First-principles data

Compound & Case & Functional & Remark & Result \\
\hline
half-monolayer (2×1) phase of O in triply coordinated sites on Mo(110) & C atom (bonded to 2 H, C and S) of intact adsorbed EtSH, coverage 0.89 per nm² & r²SCAN ΔSCF on r²SCAN+rVV10 geometries & its lab check passed, but had no case like this; at best metastable, as a reacted form is lower & BE(C 1s) relative to the Fermi edge with single-line experimental calibration 285.45 eV \\
non-crystalline Si$_3$N$_4$ functionalized with NH$_2$ at 4.3 groups/nm² and NH at 4.3 groups/nm² & C atom (bonded to H, N and C; one of 2 alike) of intact adsorbed pyridine, coverage 0.86 per nm² & r²SCAN ΔSCF on r²SCAN+rVV10 geometries & its lab check passed, but had no case like this; one small patch, and a learned potential made the glass; the surface is metastable, as it has a lower form; less sure, as electrons probably drifted into a level that the hole pulls down & C 1s binding energy (referenced to the vacuum level of the adsorbate-free surface, calibrated to one measured line) 290.19 eV \\
(101) face of alpha-cristobalite SiO$_2$ carrying 4.9 hydroxyls per square nanometre as single silanols & C atom (in C3H9Si; bonded to 3 H and Si; one of 3 alike) of the adsorbed product of the step O-H* + SiMe3Cl → O-SiMe3* + HCl, coverage 0.61 per nm² & HSE06 ΔSCF on r²SCAN+rVV10 geometries & its lab check passed, but had no case like this; the product may have lower forms & C 1s binding energy (referenced to the vacuum level of the adsorbate-free surface, calibrated to one measured line) 289.61 eV \\
clean TiN(100) & C atom (bonded to H and 2 C; one of 3 alike) of intact adsorbed benzaldehyde, coverage 0.86 per nm² & PBEsol ΔSCF on r²SCAN+rVV10 geometries & its lab check passed, but had no case like this & BE(C 1s) relative to the Fermi edge with single-line experimental calibration 284.69 eV \\